DFT results

r²SCAN+rVV10 with dielectric-dependent hybrid r²SCAN band edges predicts that a CuBr(110)/AgInS₂(110) stack (remark: this method missed its lab check) has a VBO (film relative to the substrate) of 0.46 eV and a CBO (film relative to the substrate) of 1.38 eV.
r²SCAN+rVV10 gives P63/mmc Co(10-11) on F-43m YNiSb(110) a minimum distance across the interface d_min of 2.30 angstrom and a potential step due to the interface dipole of 1.26 eV.
r²SCAN+rVV10 gives a La₃TaO₇(100)/BaO₂(001) stack a work of separation of 0.64 J m⁻², a minimum distance across the interface d_min of 2.42 angstrom and a potential step due to the interface dipole of -1.43 eV.
r²SCAN+rVV10 gives an Ag₅SbS₄(010)/Bi₂Te₃(0001) stack a work of separation of 0.24 J m⁻², a minimum distance across the interface d_min of 3.38 angstrom and a potential step due to the interface dipole of 0.28 eV.
r²SCAN+rVV10 gives a Na(110)/Ge₂Sb₂Te₅(0001) stack (remark: this method failed a lab check: work of separation) a work of separation of 0.68 J m⁻².
r²SCAN+rVV10 predicts that a Ti₅Al₂C₃(0001)/Rh(111) stack has a work of separation of 5.84 J m⁻², a minimum distance across the interface d_min of 2.39 angstrom and a work function difference (film minus the substrate) of -0.45 eV.
r²SCAN+rVV10 predicts that P21/c Co2Al9(001) on F-43m GaSb(100) has a minimum distance across the interface d_min of 2.36 angstrom and a potential step due to the interface dipole of -0.59 eV.
r²SCAN+rVV10 gives W(110) bonded to Pt₂Si(112) a work of separation of 4.40 J m⁻², an adhesion energy Wad (capped at twice the metal's surface energy) of 4.40 J m⁻², a wetting angle of 83 deg and an equilibrium interfacial distance d0 of 2.20 angstrom.
DFT-r2SCAN predicts that the interface between RuGa and GaAs(100) has an interfacial energy σ of 0.94 J m⁻².
r²SCAN+rVV10 predicts that Cd(0001) bonded to TiAl-terminated Ti₃AlN(001) has a work of separation of 1.67 J m⁻², an adhesion energy Wad (capped at twice the metal's surface energy) of 0.92 J m⁻², a wetting angle of 0 deg and an equilibrium interfacial distance d0 of 2.46 angstrom.
r²SCAN+rVV10 predicts that Na(110) bonded to GaN(101̄0) has an equilibrium interfacial distance d0 of 1.97 angstrom.
DFT-r2SCAN predicts that the interface between Pt₃Si and 4H-SiC(0001̄) has an interfacial energy σ of 0.32 J m⁻².
r²SCAN+rVV10 with dielectric-dependent hybrid r²SCAN band edges predicts that a CdSnAs₂(110)/ZnTe(110) stack (remark: not checked against measurements) has a VBO (film relative to the substrate) of 0.31 eV and a CBO (film relative to the substrate) of -1.81 eV.
r²SCAN with HSE06 band edges gives the interface between Ag and AlGaN₂(0001) (remark: this method failed its lab check) a Schottky barrier Φn of 1.61 eV and a Schottky barrier Φp of 2.57 eV.
r²SCAN+rVV10 predicts that a hexagonal YSi₂(112̄0)/K₂O(111) stack has a minimum distance across the interface d_min of 3.45 angstrom and a potential step due to the interface dipole of 1.72 eV.
r²SCAN+rVV10 with HSE06 band edges predicts that the AlTi₄N₃(0001)/MgGeO₃(110) interface (remark: this method failed a lab check: a barrier's change between two metals on one substrate) has a Schottky barrier Φn of 1.11 eV and a Schottky barrier Φp of 3.48 eV.
r²SCAN+rVV10 with HSE06 band edges gives the ThGe(100)/GaP(100) interface (remark: this method failed a lab check: a barrier's change between two metals on one substrate) a Schottky barrier Φn of 1.21 eV and a Schottky barrier Φp of 1.01 eV.
r²SCAN+rVV10 predicts that a bilayer with PtTeS on top of MoₓW₁₋ₓS₂ (x = 0.75) has an adhesion energy of 16.60 meV/Å^2, an interlayer distance d of 3.31 angstrom and an interface dipole barrier of 0.119 eV.
r²SCAN+rVV10 predicts that Pm-3m TmTl(110) on Fm-3m CaF2(110) has a minimum distance across the interface d_min of 2.31 angstrom and a potential step due to the interface dipole of 3.19 eV.
r²SCAN+rVV10 with HSE06 band edges predicts that the NiB(010)/AgGaS₂(101) interface (remark: this method failed a lab check: a barrier's change between two metals on one substrate) has a Schottky barrier Φn of 1.34 eV and a Schottky barrier Φp of 0.93 eV.
DFT-r2SCAN predicts that the interface between HfB₂ and 4H-SiC(0001̄) has an interfacial energy σ of 1.56 J m⁻².
a dielectric-dependent hybrid + spin-orbit coupling gives PbHfₓSn₁₋ₓO₃ (x = 0.25)/SrZrO₃ on BaSnO₃(001) a VBO (first layer relative to the second layer) of 0.971 eV, a calculated bandgap of the first layer of 3.433 eV and a calculated bandgap of the second layer of 5.916 eV.
HSE06 + spin-orbit coupling predicts that GaAs₁₋ₓSbₓ (x = 0.9375)/InAs on InAs(110) has a CBO (second layer relative to the first layer) of -0.826 eV, a VBO (first layer relative to the second layer) of 0.582 eV, a calculated bandgap of the first layer of 0.544 eV and a calculated bandgap of the second layer of 0.300 eV.
DFT-r2SCAN gives WSi₂(110)/Si(001) junction with Pt replacing W at the interface (1.12×10¹⁴ per cm²) (remark: another sort of site lies lower; an idealized interface; this method failed its lab check) an energy with respect to the main interfacial site when replacing Si in the silicon interior of 1.88 eV, an energy change on moving the impurity from the main interface site to a substitutional site in the first silicon atomic layer of -0.24 eV, a substitutional site energy on the Si site at the interface, relative to the main interface site of -0.38 eV, an E_rel (W site, WSi₂ atomic layer 2, main interface site = 0) of 0.00 eV and a substitutional impurity energy on the tungsten site in the bulk region of WSi₂, referenced to the principal interface site of 2.57 eV.